First-principles data

the gas-phase reaction Al(CH3)3 + Si(OH)3(Si(OH)3) → Al(Si(OH)3)(CH3)2 + Si(OH)3(CH3), second reactant: a molecular model of an oxygen vacancy, which is an Si-Si bond; surface modeled: silica / CCSD(T)//ωB97X-D3(BJ) (remark: not checked against measurements; the pair has a much lower bound form, so the molecule may stay on the site instead) / molar reaction enthalpy ΔrH at T = 298 K: -8.8 kJ/mol